Calculated properties

| Compound | Space group | System | Method | Remark | Result |
|---|---|---|---|---|---|
| hydrogen interstitial near the interface between orthorhombic HfO$_2$(100) and amorphous Al$_2$O$_3$ | - | 3.5 Å into the amorphous Al2O3 from interface 1, bonded to 1 O at charge +1, bonded to 2 Al at charge -1 | DFT-HSE06 | one site in one model; its depth differs with its charge; this method missed its lab check; includes rebonding | ΔQ between the relaxed geometries of charge states +1 and -1 9.9 amu^½ Å |
| HfO2 | Pca21 | W on Hf's site, net spin 1 μB at charge -3 and 0 μB at charge -4 | HISS | - | mass-weighted atomic displacement between the relaxed -3 and -4 charge states 7.69 amu^½ Å; ΔR$_{max}$ between charge states -3 and -4 0.47 angstrom |
| low quartz (silicon dioxide) | - | germanium dopant on a silicon site neighboring a tin dopant on a silicon site, net spin 1 μB at charge -1 and 0 μB at charge -2 | HISS | the same atoms are lower as another defect | mass-weighted atomic displacement between the relaxed -1 and -2 charge states 3.89 amu^½ Å; ΔR$_{max}$ between charge states -1 and -2 0.33 angstrom |
| cubic yttrium(III) oxide | - | tin dopant on an yttrium site, on the Y site with 6 O neighbours at a mean 2.28 Å, net spin 1 μB at charge -2 and 0 μB at charge -3 | DFT-r2SCAN | one charge is never the lowest (negative U) | mass-weighted atomic displacement between the relaxed -2 and -3 charge states 2.27 amu^½ Å; ΔR$_{max}$ between charge states -2 and -3 0.18 angstrom |
| cubic boron arsenide | F$\bar{4}$3m | antisite arsenic on the boron sublattice, net spin 1 μB at charge +1 and 0 μB at charge 0 | DFT-HSE06 | - | mass-weighted atomic displacement between the relaxed +1 and 0 charge states 0.68 amu^½ Å; ΔR$_{max}$ between charge states +1 and 0 0.04 angstrom |
| wurtzite GaN | P63mc | Ca on Ga's site next to P on N's site, net spin 1 μB at charge +2 and 0 μB at charge +1, in a metastable form at charge +2 | DFT-r2SCAN | it has rearranged away from the named sites; one charge is never the lowest (negative U); one charge would lose its carrier to a band | mass-weighted atomic displacement between the relaxed +2 and +1 charge states 1.93 amu^½ Å; ΔR$_{max}$ between charge states +2 and +1 0.15 angstrom |
| beta-silicon nitride | - | germanium dopant on a silicon site neighboring a phosphorus dopant on a silicon site, net spin 1 μB at charge -2 and 0 μB at charge -3 | DFT-r2SCAN | it has rearranged away from the named sites; one charge is never the lowest (negative U); the pair isn't bound at some charges | mass-weighted atomic displacement between the relaxed -2 and -3 charge states 2.19 amu^½ Å; ΔR$_{max}$ between charge states -2 and -3 0.27 angstrom |
| interstitially incorporated H close to where an amorphous HfO$_2$ film meets a single layer of MoS$_2$ | - | 0.4 Å into the monolayer MoS2 from interface 2, bonded to 1 O at charge +1, bonded to 1 S at charge -1 | HSE06+D3(BJ) | one site in one model; one charge is only metastable; this method missed its lab check; includes rebonding | ΔQ between the relaxed geometries of charge states +1 and -1 8.4 amu^½ Å |
| C | Fd-3m | Sc on C's site, net spin 0 μB at charge +1 and 1 μB at charge 0 | DFT-HSE06 | the spin is unsure; may be a broken-symmetry spin state | mass-weighted atomic displacement between the relaxed +1 and 0 charge states 1.00 amu^½ Å; ΔR$_{max}$ between charge states +1 and 0 0.13 angstrom |
| zinc blende indium(III) phosphide | - | rhodium dopant on an indium site, net spin 2 μB at charge 0 and 3 μB at charge -1 | DFT-r2SCAN | the spin is unsure | mass-weighted atomic displacement between the relaxed 0 and -1 charge states 2.29 amu^½ Å; ΔR$_{max}$ between charge states 0 and -1 0.10 angstrom |
| w-aluminum nitride | - | silicon dopant on an aluminum site neighboring a vacant nitrogen site, net spin 0 μB at charge +2 and 1 μB at charge +1 | DFT-r2SCAN | the pair isn't bound at some charges | mass-weighted atomic displacement between the relaxed +2 and +1 charge states 1.97 amu^½ Å; ΔR$_{max}$ between charge states +2 and +1 0.21 angstrom |
| cubic cadmium telluride | - | vacant tellurium site, net spin 1 μB at charge +1 and 0 μB at charge 0 | HISS | one charge is never the lowest (negative U) | mass-weighted atomic displacement between the relaxed +1 and 0 charge states 18.63 amu^½ Å; ΔR$_{max}$ between charge states +1 and 0 1.43 angstrom |
| near-interface H interstitial in Si$_2$N$_2$O/Si(001) | - | 2.7 Å into the Si from interface 1, bonded to 1 N at charge +1, bonded to 1 Si at charge -1 | DFT-HSE06 | one site in one model; its depth differs with its charge; this method missed its lab check; includes rebonding | ΔQ between the relaxed geometries of charge states +1 and -1 4.6 amu^½ Å |
| monoclinic gallia | - | osmium dopant on a gallium site, on the Ga site with 6 O neighbours at a mean 2.00 Å, net spin 3 μB at charge +2 and 2 μB at charge +1 | DD-r2SCAN | - | mass-weighted atomic displacement between the relaxed +2 and +1 charge states 1.52 amu^½ Å; ΔR$_{max}$ between charge states +2 and +1 0.10 angstrom |
| cubic gallium(III) arsenide | - | vacant arsenic site neighboring a hydrogen interstitial defect, net spin 0 μB at charge 0 and 1 μB at charge -1, in a metastable form at charge 0 and -1 | DD-r2SCAN | one charge is never the lowest (negative U) | mass-weighted atomic displacement between the relaxed 0 and -1 charge states 5.19 amu^½ Å; ΔR$_{max}$ between charge states 0 and -1 0.55 angstrom |
| diamond cubic silicon | Fd$\bar{3}$m | oxygen substitutional, net spin 0 μB at charge 0 and 1 μB at charge -1 | DD-r2SCAN | it has rearranged away from the named sites | mass-weighted atomic displacement between the relaxed 0 and -1 charge states 2.02 amu^½ Å; ΔR$_{max}$ between charge states 0 and -1 0.16 angstrom |
| B1 magnesia | - | zirconium dopant on a magnesium site, net spin 1 μB at charge +1 and 2 μB at charge 0 | DFT-r2SCAN | - | mass-weighted atomic displacement between the relaxed +1 and 0 charge states 1.10 amu^½ Å; ΔR$_{max}$ between charge states +1 and 0 0.11 angstrom |
| anatase TiO2 | I41/amd | N on O's site, net spin 0 μB at charge +5 and 1 μB at charge +4 | DFT-HSE06 | it has rearranged away from the named sites; one charge is never the lowest (negative U) | mass-weighted atomic displacement between the relaxed +5 and +4 charge states 2.70 amu^½ Å; ΔR$_{max}$ between charge states +5 and +4 0.28 angstrom |
| near-interface H interstitial in HfO$_2$/Si(001) | - | 0.2 Å into the Si from interface 1, the upper (001) face of Si against HfO2, bonded to 1 O at charge +1, bonded to 2 Hf at charge -1 | DFT-HSE06 | one site in one model; one charge is only metastable; its depth differs with its charge; this method missed its lab check; includes rebonding | ΔQ between the relaxed geometries of charge states +1 and -1 12.4 amu^½ Å |
| hexagonal lanthanum(III) oxide | P$\bar{3}$m1 | carbon dopant on an oxygen site, net spin 0 μB at charge +6 and 1 μB at charge +5, in a metastable form at charge +5 | DFT-HSE06 | it has rearranged away from the named sites; one charge is never the lowest (negative U); an unsure charge correction | mass-weighted atomic displacement between the relaxed +6 and +5 charge states 7.18 amu^½ Å; ΔR$_{max}$ between charge states +6 and +5 0.74 angstrom |
| monoclinic zirconium oxide | P2$_1$/c | manganese dopant on a zirconium site, net spin 4 μB at charge +1 and 3 μB at charge 0 | HISS | the spin is unsure | mass-weighted atomic displacement between the relaxed +1 and 0 charge states 2.92 amu^½ Å; ΔR$_{max}$ between charge states +1 and 0 0.21 angstrom |
| interstitially incorporated O close to where an amorphous Al$_2$O$_3$ film meets bixbyite-phase In$_2$O$_3$(001) | - | 0.4 Å into the amorphous Al2O3 from interface 2, bonded to 2 Al + 1 In at charge +2, bonded to 4 Al at charge -2 | DFT-HSE06 | one site in one model; the glass itself may hold the carrier; the defect moves or rebonds away from this site; its depth differs with its charge; a lower state of another sort isn't counted; this method missed its lab check; includes rebonding | ΔQ between the relaxed geometries of charge states +2 and +1 9.2 amu^½ Å |
| HZO (HfZrO$_4$) | Pc | germanium dopant on a hafnium site, net spin 0 μB at charge 0 and 1 μB at charge -1 | DFT-r2SCAN | one charge is never the lowest (negative U) | mass-weighted atomic displacement between the relaxed 0 and -1 charge states 4.40 amu^½ Å; ΔR$_{max}$ between charge states 0 and -1 0.62 angstrom |
| cassiterite (stannic oxide) | - | vanadium dopant on a tin site, net spin 0 μB at charge +1 and 1 μB at charge 0 | HISS | - | mass-weighted atomic displacement between the relaxed +1 and 0 charge states 3.22 amu^½ Å; ΔR$_{max}$ between charge states +1 and 0 0.16 angstrom |
| interstitial silicon near the interface of SiO$_2$ on Si$_3$N$_4$ | - | 1.8 Å into the amorphous SiO2 from interface 1, bonded to 1 N + 2 O + 1 Si at charge +2, bonded to 2 O + 2 Si at charge 0 | DFT-HSE06 | one site in one model; includes a wider rearrangement of the stack; the defect moves or rebonds away from this site; not converged with the cell's size; this method missed its lab check; includes rebonding | ΔQ between the relaxed geometries of charge states +2 and 0 22.7 amu^½ Å |
| alpha-aluminium oxide | - | nitrogen dopant on an oxygen site, net spin 1 μB at charge +2 and 0 μB at charge +1 | HISS | the spin is unsure | mass-weighted atomic displacement between the relaxed +2 and +1 charge states 1.75 amu^½ Å; ΔR$_{max}$ between charge states +2 and +1 0.27 angstrom |
| interstitial Ga near the interface of amorphous SiO2 on amorphous InGaZnO4 (model 2) | - | 2.3 Å into the amorphous SiO2 from interface 2, bonded to 5 O at charge +3, bonded to 1 O at charge +1 | DFT-HSE06 | one site in one model; one charge is only metastable; not converged with the cell's size; an unsure charge correction; its depth differs with its charge; this method missed its lab check; includes rebonding | ΔQ between the relaxed geometries of charge states +3 and +1 40.4 amu^½ Å |
| interstitial oxygen near the interface between amorphous HfO$_2$ and the underlying amorphous SiO$_2$ | - | 6.0 Å into the amorphous HfO2 from interface 1, bonded to 2 O at charge +2, bonded to 3 Hf at charge -2 | DFT-HSE06 | one site in one model; a metastable level; includes a wider rearrangement of the stack; the defect moves or rebonds away from this site; not converged with the cell's size; its depth differs with its charge; this method missed its lab check; includes rebonding | ΔQ between the relaxed geometries of charge states 0 and -1 24.1 amu^½ Å |
| 4H-silicon carbide | - | scandium dopant on a silicon site neighboring a vacant carbon site, on the hexagonal site of C and the quasi-cubic site of Si, net spin 0 μB at charge +1 and 1 μB at charge 0 | DD-r2SCAN | - | mass-weighted atomic displacement between the relaxed +1 and 0 charge states 1.38 amu^½ Å; ΔR$_{max}$ between charge states +1 and 0 0.12 angstrom |
| interstitial oxygen near the interface between amorphous Al$_2$O$_3$ and the underlying amorphous InGa$_3$Zn$_2$O$_8$ | - | 4.4 Å into the amorphous InGa3Zn2O8 from interface 1, bonded to 1 In + 2 O at charge +2, bonded to 1 Ga + 1 In + 1 Zn at charge -2 | DFT-HSE06 | one site in one model; a metastable level; the glass itself may hold the carrier; the defect moves or rebonds away from this site; its depth differs with its charge; this method missed its lab check; includes rebonding | ΔQ between the relaxed geometries of charge states 0 and -1 12.3 amu^½ Å |
| zinc-blende GaP | F-43m | interstitial P, net spin 0 μB at charge +1 and 1 μB at charge 0, in a metastable form at charge 0 | DD-r2SCAN | - | mass-weighted atomic displacement between the relaxed +1 and 0 charge states 5.04 amu^½ Å; ΔR$_{max}$ between charge states +1 and 0 0.55 angstrom |
| a Ga vacancy near the interface of HfO2 on GaN(0001) | - | 4.2 Å into the GaN from interface 2, the N face, (000-1), of GaN against HfO2, at a site bonded to 4 N | DFT-HSE06 | one site in one model; the defect moves or rebonds away from this site; includes a wider rearrangement of the stack; this method missed its lab check; includes rebonding | ΔQ between the relaxed geometries of charge states +3 and -1 21.5 amu^½ Å |